DFT results

## zinc blende AlAs, Si-vacancy pair (Si<sub>Al</sub>–Va<sub>As</sub>), charge 0, atom: Si with 3 As at 2.46 Å, part of the defect
HSE06 ΔSCF on r2SCAN geometries results
remark: such values missed their lab check; one k-point can split like atoms by about 0.3 eV; the frozen core may make Si's shifts 10 to 20% too large
ΔE<sub>B</sub>(Si 2p) relative to Si_Al (q = +1): -1.61 eV

## HfO2/SiO2 on Si0.75Ge0.25(001) strained to Si, Si atom (bonded to 3 Si at 2.36 to 2.38 Å and 1 Ge at 2.42 Å; 5.6 Å from the defect's centre; 1.7 Å into the Si0.75Ge0.25 from the Si0.75Ge0.25/SiO2 interface at the channel's upper face) at interstitial H (charge 0; spin moment 1 μB; 1.4 Å into the amorphous SiO2 from the Si0.75Ge0.25/SiO2 interface at the channel's upper face) in a stack
r2SCAN ΔSCF on HSE06 geometries results
remark: atoms' shifts narrowly missed their lab check; one small model of the interface; the alloy is an ordered stand-in; the mean of any spin-split line; the frozen core made Si's shifts 12% too large in test molecules
ΔE<sub>B</sub>(Si 2p) relative to the same atom in the defect-free system: -0.01 eV